B3PW91 run on C14H10N2 (P21/c, #14), under 2 GPa finished: computed band gap = 3.66 eV
CAM-B3LYP run on In3Ga4AlAs8 (Pm, #6), +2% biaxial strain parallel to (010) finished: computed band gap = 2.67 eV
MS-B86bl run on Ge2SnTe4 (C2/m, #12), -1.6% biaxial strain parallel to (001) finished: computed band gap = 0.00 eV
PBEsol run on V5Ge3 (P63/mcm, #193), +1.5% biaxial strain parallel to (0001) finished: computed band gap = 0.00 eV; vs lab value: unstrained V5Ge3 (I4/mcm): band gap 0 eV (metallic, no gap)